First-principles data

NbW₂Ge₂Si₄ [C2/m]
functional: PBEsol
average DOS within approximately ±0.2 eV of the Fermi level: 0.285 states/eV per atom

ZnAuMn₂ [P4/mmm]
functional: LDA
average DOS within approximately ±0.4 eV of the Fermi level: 0.671 states/eV per atom
maximum site-projected spin moment: 3.277 μ_B